Calculated properties

Within r2SCAN meta-GGA, KZnP in P-6m2 (gap: HSE06, wavelength: 589, thickness: 500) is found to have a calculated Kane energy parameter of the lowest vertical band-to-band transition of 5.04 eV.
monoclinic ordered Ge0.75Si0.25O2 in P21/c (gap: HSE06, wavelength: 589, thickness: 500) was studied in r2SCAN meta-GGA, where its calculated Kane energy parameter of the lowest vertical band-to-band transition equals 0.00 eV.
Within r2SCAN meta-GGA, monoclinic Mg2Au3PaO6 in C2/m (gap: HSE06, wavelength: 589, thickness: 500) is found to have a calculated Kane energy parameter of the lowest vertical band-to-band transition of 0.15 eV.